With r2SCAN+rVV10, we obtain for Er on Al's site in Al4Sb3As (P-43m) (an ordered alloy) a Bader charge on Er for defect charge state q = 0 of 1.65 e.